crystal	symmetry	system	theory	remark	result
GeO₂ on (110) germanium	-	Ge atom (bonded to 1 O at 1.79 Å and 3 Ge at 2.45 to 2.46 Å; 0.9 Å into the Ge from the interface) in a stack	PBEsol ΔSCF on HSE06 geometries	atoms' shifts narrowly missed their lab check; one small model of the interface	EB − ⟨EB⟩ for Ge 2p (average taken inside the Ge layer) 0.34 eV; initial-state contribution to the Ge 2p core-level shift relative to the mean line inside the Ge 0.03 eV; final-state (relaxation) component of the Ge 2p chemical shift referenced to the mean peak position inside the germanium 0.31 eV
OH(ads) on bare α-phase MoO₃(010)	-	molecular adsorption, coverage 0.77 nm⁻²	r2SCAN+rVV10	-	surface deformation energy 0.02 eV; E_def(adsorbate) 0.00 eV; interaction energy of the deformed adsorbate and surface -0.32 eV; change in nonlocal dispersion energy on adsorption -0.11 eV; change in zero-point vibrational energy on adsorption 0.04 eV; largest harmonic wavenumber of the adsorbed species 3695 1/cm
2H-AlN	-	aluminum vacancy, spin-polarized, total moment 2 μB at charge state -1 and 1 μB at charge state -2	DFT-HSE06	the carrier changes its orbital on the way; such barriers missed their lab check, and real ones can be far lower	activation barrier for capture of an electron at charge -1, Marcus model 2.35 eV; Marcus activation energy for hole capture by the defect in charge state -2 1.09 eV
gaseous Sn(OH)(dmap)	-	name: (1-dimethylamino-2-propoxo)(hydroxo)tin	binary-encounter-Bethe (BEB) theory on Hartree-Fock orbitals with an ωB97M-V threshold	not checked against measurements	total electron impact ionisation cross-section at 10 eV 0.421 Å²; total electron impact ionisation cross-section at 12 eV 1.06 Å²; total electron impact ionisation cross-section at 15 eV 2.76 Å²; total electron impact ionisation cross-section at 20 eV 7.11 Å²; total electron impact ionisation cross-section at 30 eV 14.0 Å²; total electron impact ionisation cross-section at 50 eV 20.0 Å²
diamond (C)	-	arsenic–vacancy pair, charge +1, spin 1, about D3d symmetry, nucleus: C with 4 C at 1.54 to 1.56 Å, 1.54 Å from the atom with the most spin, mean of 6 alike	PBEsol on HSE06 geometries	-	isotropic ¹³C hyperfine coupling constant -2.40 MHz; dipolar ¹³C hyperfine coupling constant T (A∥ = a_iso + 2T) 0.52 MHz; net spin within the atom's Voronoi cell 0.005 electrons
Ru	P63/mmc	cleavage through a sheet of Li on Ru sites in the (0001) plane, 3.95 Li per nm² or 1 per 4 primitive cells of the plane, neutral cell, cut between atomic planes 2.13 Å apart	DFT-r2SCAN	-	unrelaxed separation energy at an opening displacement of 2.2 Å 4.688 J/m²; unrelaxed W_sep at large separation 5.180 J/m²
amorphous In-Ga-O with In:Ga = 2:1	-	In atom (bonded to 6 O at 2.10 to 2.43 Å) (the lower in coupling of 2 such), undefected host, quenched structure no. 1	r2SCAN with semicore states	such values missed their lab check, which had only other elements; a learned potential made the glass	C_Q(¹¹⁵In) -282 MHz
Si substituting for Al at the coincidence interface of Al-terminated θ-CuAl2(001) with two sheets of graphene	-	substituting on the most compressed Al site, one solute atom per 1.08 nm², matched at 3:20 surface cells, rotated by 15°, graphene strained by 3.5% and -0.4%	r2SCAN+rVV10	not checked against measurements; an idealized interface, with no sites tried inside the graphene	segregation energy E_seg (zero: solute substituting in bulk CuAl₂, negative: bound) 0.12 eV